DFT results

1. Ba3Zn3AsP2H3 (R3): DFT-PBEsol computed smallest direct gap 1.459 eV
2. MgZnPbSnS4 (P2/m), +2.4% uniaxial strain along [010]: DFT-HSE06 computed smallest direct gap 0.660 eV
3. Mg2HgZn2Se5 (I-4m2), at 2 GPa: r²SCAN+D4+SOC computed smallest direct gap 1.460 eV
4. NaTlBa2Br6 (R3): SOGGA11-X computed smallest direct gap 6.392 eV
5. CdInAsS (R3m), -1.5% uniaxial strain along [0001]: DFT-HSE06 computed smallest direct gap 0.958 eV, energy relative to the unstrained cell 1.731 meV/atom, uniaxial stress, positive in tension -1.274 GPa
6. ordered Cs0.5Rb0.5Te (Pmc21), +2% biaxial strain in the (001) plane: DFT-HSE06 computed smallest direct gap 1.939 eV
7. Mg2SeTe (R-3m), -2.4% biaxial strain in the (0001) plane: HSEsol computed smallest direct gap 2.016 eV
8. Ag2SiS3 (Cc): HISS computed smallest direct gap 3.158 eV, shear modulus (Hill average) 17.27 GPa, Young's modulus (Hill average) 47.01 GPa, Poisson's ratio (Hill average) 0.361, longitudinal speed of sound in a polycrystal 4.243 km/s, transverse speed of sound in a polycrystal 1.980 km/s